RPBE run on Zr at the bcc-Mo Σ17 (530)[001] symmetric tilt grain boundary, areal solute density 1/0.87 nm⁻² (remark: only its sign in r2SCAN was checked against measurements) finished: Rice-Wang change in work of separation per solute atom, solute at its most stable site on either fracture surface (negative if embrittling) = -0.48 eV
DFT-PBEsol run on Pd at the fcc Cu Σ13 (320)[001] symmetric tilt boundary, areal solute density 1/0.69 nm⁻² (remark: only its sign in r2SCAN was checked against measurements) finished: Rice-Wang change in work of separation per solute atom, solute at its most stable site on either fracture surface (negative if embrittling) = 0.28 eV
RPBE run on Cr-doped (10-12)[1-210] symmetric tilt GB in hcp Ru, areal solute density 1/0.69 nm⁻² (remark: only its sign in r2SCAN was checked against measurements) finished: Rice-Wang change in work of separation per solute atom, solute at its most stable site on either fracture surface (negative if embrittling) = 0.47 eV